Within PBEsol on HSE06 geometries, zirconium-site lanthanum in monoclinic zirconia (space group P21/c) (charge +2, spin 3/2, about C1 symmetry, nucleus: Zr with 7 O at 2.03 to 2.33 Å, 5.72 Å from the atom with the most spin) (remark: a lower, rearranged state exists; the isotropic part is numerically unsure by about 3 MHz; the isotropic part lacks core polarization) is found to have an a_iso(⁹¹Zr) of -1.70 MHz.
a 5-layer stack of BN in Ab Bc Cb Bc Cb stacking (sites lettered from the bottom, anions in capitals) was studied in optB86b-vdW (remark: not checked against measurements), where its difference in mean electrostatic potential at the atomic sites (layer 2 minus layer 1, counted from the bottom) equals 161.1 mV, its difference in mean electrostatic potential at the atomic sites (layer 3 minus layer 2, counted from the bottom) equals 6.0 mV, its difference in mean electrostatic potential at the atomic sites (layer 4 minus layer 3, counted from the bottom) equals -1.0 mV and its difference in mean electrostatic potential at the atomic sites (layer 5 minus layer 4, counted from the bottom) equals -23.9 mV.
Within LC-ωPBE-D3(BJ)/SMD//B3LYP-D4, the aqueous-phase peracetic acid oxidation of the Si-Ge bond in a SiF3-GeH3 cluster representing SiGe (3 further explicit waters, etchant at 1 mol/L, multistep oxidation) (remark: this method missed its lab check; the change with temperature is unreliable; ωB97M-V's barriers for Ge and SiGe are far above those from measured etch rates) is found to have a log10 of the reaction rate per bond in 1/s from the Eyring equation at 80 °C with 1 M etchant of 1.6.
Within PBEsol ΔSCF on r²SCAN+rVV10 geometries, a surface Mo atom (bonded to 2 O and 10 Mo, and to Cl of the adsorbate; 1.1 Å below the adsorbate-free surface's top heavy atom) beside reacted MoOCl4 (split into Cl3MoO (on Mo and O) and Cl (on Mo)) on Mo(110) surface with a 1/2 ML (2×1) oxygen overlayer in threefold sites (coverage 0.89 per nm²) (remark: its lab check passed, but had no case like this; other products may be lower) is found to have a Mo 3d5/2 core-level binding energy (CLBE, Fermi-level reference, aligned to one measured peak) of 228.29 eV and a XPS chemical shift of Mo 3d5/2 from the substrate component of 0.40 eV.
one Xe atom on free-standing monolayer h-BN with a triangular nine-atom hole (six B and three N) whose 9 rim atoms each carry one H was studied in RPBE-D3(0) on r²SCAN+rVV10 geometries (remark: r2SCAN+rVV10 missed its lab check on the few such cases measured), where its energy of physisorption (negative if energetically favourable) equals -0.200 eV.
Within ωB97M-V/SMD//B3LYP-D4, the aqueous cleavage of the Ge-H bond of GeH(SiH3)F-H (a cluster model of SiGe) by OH⁻ (3 further explicit waters, etchant at 1 mol/L, associative path) (remark: this method missed its lab check; no saddle was found, so a constrained structure stands in for it; in ωB97M-V/SMD it lies below a neighboring minimum, so is no barrier from that side) is found to have a Gibbs energy of the Ge–H cleavage transition state (TS2) at 25 °C measured from the reactants at infinite separation of 85.1 kJ mol⁻¹.
The reaction Al* + ZrCl4(g) → [1 Zr in Al's place, with 1 Cl adsorbed]* + AlCl3(g) at a top Al atom (originally bonded to 3 O) on clean α-Al2O3(0001) surface (1.37 nm² cell) was studied in ωB97M-V//r²SCAN+rVV10 (remark: not checked against measurements), where its conversion energy ΔE_conv equals -0.47 eV.
Within HSE06-D3(BJ)//r²SCAN+rVV10, the reaction Zr* + 4 F* + HCOOH(g) → Zr vacancy + ZrF3(HCOO)(g) + HF(g) at a top Zr atom (originally bonded to 6 F) on beta-ZrF4 (100) (1.54 nm² cell) (remark: r2SCAN+rVV10 missed its lab check on which materials etch) is found to have an overall energy of reaction per atom etched of 3.33 eV.